Calculated properties

formula; space group; method; remark; excess enthalpy over a mechanical mixture of Pm-3m VCo3 and Pm-3m MoCo3 [meV/atom]
V2MoCo9; P-3m1, #164; optB86b-vdW; doubtful: it includes the strain energy of another functional's geometry; -0.163